Si dangling bond with three C neighbors and an added F atom near the polar 4H-SiC/SiO2 interface in model 2, Si-face (0001) 4H-SiC under study at interface 1 with SiO2, defect depth 0.8 Å in the 4H-SiC
functional: DFT (r2SCAN)
remark: one site in one model; the site was built around H, so may be tight; a lower structure may be missing; not checked against measurements
binding energy (positive if bound) relative to interstitial F 7.2 Å into the 4H-SiC (Fermi level at the VBM of 4H-SiC): 5.18 eV
binding energy (positive if bound) relative to interstitial F 7.2 Å into the 4H-SiC (Fermi level at mid-gap of 4H-SiC): 6.21 eV
binding energy (positive if bound) relative to interstitial F 7.2 Å into the 4H-SiC (Fermi level at the CBM of 4H-SiC): 4.83 eV